Simulation summary

amorphous InGaZnO4, O atom (bonded to 3 In and 1 Zn; 2.82 Å from the defect) at an O vacancy (charge 0; the missing O was bonded to 3 In and 1 Ga; nearest metals Ga at 1.4 Å, In at 1.9 Å, In at 2.2 Å, In at 2.6 Å and Ga at 3.4 Å) | HSE06 on r2SCAN geometries (remark: such values missed their lab check; a learned potential made the glass) | quadrupole coupling C_Q of ¹⁷O: 3.70 MHz